First-principles data

* K3Bi3O8 [Pm]: r2SCAN+D3 net magnetic moment 0.0 μB/atom